Computed values

| Crystal | Space group | Case | Method | Remark | Calculated bandgap energy [eV] |
|---|---|---|---|---|---|
| Fe<sub>3</sub>Mn | P-6m2, No. 187 | - | DFT (PBEsol) | - | 0.00 |
| Se<sub>3</sub>Si<sub>2</sub> | P-31m, No. 162 | - | LDA (VWN) | - | 0.00 |
| IrMo<sub>8</sub>Nb<sub>4</sub>Rh<sub>3</sub> | Cm, No. 8 | under biaxial strain of +3% in the (001) plane, other dimensions fixed | HSE06 hybrid DFT | - | 0.00 |
| Ge<sub>4</sub>MnSe<sub>5</sub> | I4, No. 79 | - | PBEsol+DMFT | not the ground state | 0.67 |